Computed values

| formula | system | theory | remark | result |
|---|---|---|---|---|
| clean (100) surface of TiN | (ethylcyclopentadienyl)(pyrrolyl)ruthenium adsorbed on a full inhibitor layer of acetylacetone (enol) (bound by Hacac → C5H7O2* + ½ H2; 3.4 per nm²), 1.78 nm² periodic slab model | transition-state theory on r2SCAN+rVV10 | not checked against measurements; its electronic state is in doubt; with estimated vibrations | log10 of the rate constant of molecular desorption in s⁻¹ (150 °C) 12.4 |
| a-HfO<sub>2</sub> with an OH site density of 6.7 sites/nm² | Hf(NO3)4 adsorbed on a full inhibitor layer of (dimethylamino)trimethylsilane (bound by SiMe3(NMe2) + H* → SiC3H9* + C2H7N; 2.5 per nm²), 1.19 nm² periodic slab model | transition-state theory on rev-vdW-DF2//r2SCAN+rVV10 | not checked against measurements; it binds more strongly between the inhibitors; one patch of a glass that a learned potential made; rates may be too high at low temperature; with estimated vibrations | log10 of the rate constant of molecular desorption in s⁻¹ (150 °C) 12.3 |
| a-SiO<sub>2</sub> with an OH site density of 4.1 sites/nm² | bis(ethylcyclopentadienyl)ruthenium adsorbed on a full inhibitor layer of octylphosphonic acid (bound by OctPO3H2 + OH* → PC8H18O3* + H2O; 4.1 per nm²), 1.45 nm² periodic slab model | transition-state theory on r2SCAN+rVV10 | not checked against measurements; one patch of a glass that a learned potential made; the slab has a lower form; with estimated vibrations | log10 of the rate constant of molecular desorption in s⁻¹ (150 °C) 12.1 |
| clean Cu(111) | tricarbonyl(trimethylenemethane)ruthenium adsorbed on a full inhibitor layer of (dimethylamino)dimethyl(octyl)silane (bound by SiMe2(nOct)(NMe2) → SiC12H28N* + ½ H2; 1.3 per nm²), 1.48 nm² periodic slab model | transition-state theory on rev-vdW-DF2//r2SCAN+rVV10 | not checked against measurements; with estimated vibrations | log10 of the rate constant of molecular desorption in s⁻¹ (150 °C) 12.8 |
| Si(100)-(2×1), with one H on each dimer atom, carrying the product of Ru(dmbd)(CO)3 → Ru(dmbd)(CO)2* + CO | H2 adsorbed, 1.18 nm² periodic slab model | transition-state theory on rev-vdW-DF2//r2SCAN+rVV10 | not checked against measurements | log10 of the rate constant of molecular desorption in s⁻¹ (150 °C) 12.8; log10 of the rate constant of molecular desorption in s⁻¹ (250 °C) 12.8; log10 of the rate constant of molecular desorption in s⁻¹ (350 °C) 12.7; log10 of the rate constant of molecular desorption in s⁻¹ (450 °C) 12.7 |
| clean Ru(0001) | bis(diethylamino)silane adsorbed on a full inhibitor layer of butanethiol (bound by BuSH → C4H9S* + ½ H2; 5.7 per nm²), less one molecule per cell,, 1.57 nm² periodic slab model | transition-state theory on optB88-vdW//r2SCAN+rVV10 | not checked against measurements; with estimated vibrations | log10 of the rate constant of molecular desorption in s⁻¹ (150 °C) 9.4; log10 of the rate constant of molecular desorption in s⁻¹ (250 °C) 11.3; log10 of the rate constant of molecular desorption in s⁻¹ (350 °C) 12.5 |
| clean W(110) | H2O adsorbed on a full inhibitor layer of isopropanol (bound by iPrOH → C3H7O* + ½ H2; 4.0 per nm²), 1.48 nm² periodic slab model | transition-state theory on rev-vdW-DF2//r2SCAN+rVV10 | r2SCAN+rVV10 missed its lab check on layers' densities and losses; includes a rearrangement of the surface | log10 of the rate constant of molecular desorption in s⁻¹ (150 °C) 12.3 |
| amorphous Si3N4 with 4.3 NH2 and 4.3 NH per nm², carrying the product of RuCpEt(CO)2 → RuC9H10O2* (with new covalent bonds) | H2 adsorbed, 1.16 nm² periodic slab model | transition-state theory on ωB97M-V//r2SCAN+rVV10 | not checked against measurements; one patch of a glass that a learned potential made; the reference surface relaxed to a lower form; the slab has a lower form | log10 of the rate constant of molecular desorption in s⁻¹ (150 °C) 12.7; log10 of the rate constant of molecular desorption in s⁻¹ (250 °C) 12.8; log10 of the rate constant of molecular desorption in s⁻¹ (350 °C) 12.8; log10 of the rate constant of molecular desorption in s⁻¹ (450 °C) 12.8 |